DFT results

amorphous HfO₂ film surface with an areal OH density of 6.7/nm², reaction O-H* + ZrCl4 → O-ZrCl3* + HCl at a full inhibitor layer of aniline (bound by aniline + OH* → C6H6N* + H2O; 4.2 per nm²), less one molecule per cell,, 1.19 nm² cell, gas at 10 Pa
functional: transition-state theory on r2SCAN+rVV10
remark: not checked against measurements; one patch of a glass that a learned potential made; with estimated vibrations
Arrhenius activation energy of the reaction from the adsorbed state (250 °C): 1.23 eV
log10 of the prefactor of the reaction from the adsorbed state in s⁻¹ (250 °C): 13.1
log10 of the rate constant of the reaction from the adsorbed state in s⁻¹ (250 °C): 1.2
log10 of the reverse rate constant in s⁻¹ (250 °C): 11.4
log10 of the reaction probability per collision (250 °C): -0.9